Computed values

interstitial Ru inside the layer in free-standing monolayer 2H-MoS2 was studied in hybrid DFT (HSE06) (remark: the same atoms are lower as another defect; a hybrid suits the metal reservoir poorly; not checked against measurements), where its neutral formation energy referenced to hcp Ru equals 4.70 eV.
Within rev-vdW-DF2, Al on W's site beside a vacancy of S in free-standing monolayer 2H-WS2 (remark: a lower bound, as the guest's own compounds aren't counted; not checked against measurements) is found to have a formation energy of the neutral defect under W-rich conditions, with μ_Al referenced to fcc Al of 3.61 eV and a formation energy of the neutral defect under S-rich conditions, with μ_Al referenced to fcc Al of 2.37 eV.
Within rev-vdW-DF2, Co substituting for B in free-standing single-layer h-BN (remark: depends on the cell's size; a lower bound, as the guest's own compounds aren't counted; not checked against measurements) is found to have a defect formation energy in the neutral charge state, B-rich limit, hcp Co reference of 6.23 eV and a defect formation energy in the neutral charge state, N-rich limit, hcp Co reference of 3.68 eV.